formula  space group  method  remark  ΔE$_f$ [eV/atom]
TaTi3Mo4  Pmmm  HSE06  -  0.00
NbPt2Cu  Pmmm  HSE06  -  -0.60
Ba1 Fe2 O6 Sr1  Fm$\bar{3}$m, No. 225  HSE06  -  -2.00
PtIr3Ge2Si2  Amm2  LAK  doubtful: it includes the strain energy of another functional's geometry  -0.30
Al3 Ge2 Pd1 Y3  P$\bar{6}$2m, No. 189  LDA  -  -0.90
F6 La1 Rh1  R$\bar{3}$, No. 148  PBEsol  -  -2.79
Cu2 V1  Immm, No. 71  HSE06  -  0.20
Au1 Ca3 Ir2  P4/mmm, No. 123  LDA  doubtful: it includes the strain energy of another functional's geometry  -0.38